r2SCAN+rVV10 predicts that the (011) surface of CuGd2RbSe4 (Cmcm, #63) (outermost layer Se, subsurface Rb and Gd, from the bulk band edges) has an ionization energy of 3.99 eV.